rhombohedral Rb2Mn3Br8 (R-3m) / r2SCAN+U+rVV10 / effective density of valence states at 300 K 9e+19 per cm³ / distance to the next valence band of its spin 0.03 eV / distance to the valence top of the other spin 0.62 eV
SrCrF4 (I4/mcm) / r2SCAN+U / field gradient Vzz (Sr) 2.95 ×10²¹ V/m² / field gradient's asymmetry (Sr) 0.00 / quadrupole coupling size (Sr) 21.7 MHz / highest NQR line (Sr) 3.62 MHz / field gradient Vzz (Cr) 0.90 ×10²¹ V/m² / field gradient's asymmetry (Cr) 0.68
Ca5Ir19P12 (P-62m) / r2SCAN / mean interband ε2 from 800 to 2500 nm 30
trigonal LaHfSbO6 (P-31c) / r2SCAN / electrons per atom (filled shells, La 5d) 1.0 / band centre from the valence band top (filled shells, La 5d) -2.27 eV / electrons per atom (filled shells, La 4f) 0.2 / band centre from the valence band top (filled shells, La 4f) -1.23 eV / electrons per atom (filled shells, Hf 5d) 1.6 / band centre from the valence band top (filled shells, Hf 5d) -2.64 eV
monoclinic Ca2SbSe (C2/m) / r2SCAN+rVV10 / volume 28.4 Å³ per atom
monoclinic La2Ru2Ga2B (C2/m) / r2SCAN / quadrupole coupling size (Ru) 73.6 MHz / highest NQR line (Ru) 21.8 MHz / field gradient Vzz (Ga) -6.35 ×10²¹ V/m² / field gradient's asymmetry (Ga) 0.94 / quadrupole coupling size (Ga) 26.2 MHz / highest NQR line (Ga) 14.9 MHz
trigonal CaMgZn2H8 (P-3) / r2SCAN / volume 11.1 Å³ per atom
NaTl2Sc3F12 (R-3m) / r2SCAN / electron mass (in the ab plane) 2.1 m_e / electron mass (along c) 0.62 m_e